Simulation summary

Formula  Symmetry  Theory  Remark  KScSeTe–KScSTe mixing energy (R3m endmembers as reference) [meV per atom]
K₃Sc₃SeS₂Te₃  Cm  HSE06  doubtful: it includes the strain energy of another functional's geometry  0.705